- β-Ga₂O₃, titanium replacing gallium (TiGa), charge 0, spin 1/2, on the Ga site with 6 O at a mean 2.00 Å, about Cs symmetry, nucleus: O with 2 Ga at 1.82 to 1.93 Å and 1 Ti at 2.01 Å, 2.01 Å from the atom with the most spin, mean of 2 alike: DFT-HSE06 smallest-magnitude principal value of the ¹⁷O hyperfine tensor 0.77 MHz, intermediate-magnitude principal value of the ¹⁷O hyperfine tensor 6.61 MHz, ¹⁷O A-tensor eigenvalue of largest magnitude 8.25 MHz, core-polarisation term of the isotropic ¹⁷O HFCC -0.23 MHz
- m-HfO₂, niobium replacing hafnium next to the hydrogen interstitial (Nb_Hf–Hᵢ), charge -1, spin 1/2, about C1 symmetry, nucleus: O with 2 Hf at 2.01 to 2.09 Å, 1 Nb at 2.10 Å and 1 H at 2.13 Å, 2.1 Å from the atom with the most spin: DFT-HSE06 smallest-magnitude principal value of the ¹⁷O hyperfine tensor -5.53 MHz, intermediate-magnitude principal value of the ¹⁷O hyperfine tensor 5.99 MHz, ¹⁷O A-tensor eigenvalue of largest magnitude 7.86 MHz, core-polarisation term of the isotropic ¹⁷O HFCC 1.65 MHz
- alpha-Al2O3 [R-3c], Ga on Al's site next to Ga on Al's site, charge -1, spin 1/2, about C1 symmetry, nucleus: O with 3 Al at 1.81 to 1.92 Å and 1 Ga at 2.00 Å, 2.0 Å from the atom with the most spin: DFT-HSE06 (remark: this charge is never the stable one) smallest-magnitude principal value of the ¹⁷O hyperfine tensor -153 MHz, intermediate-magnitude principal value of the ¹⁷O hyperfine tensor -153 MHz, ¹⁷O A-tensor eigenvalue of largest magnitude -201 MHz, core-polarisation term of the isotropic ¹⁷O HFCC 10.4 MHz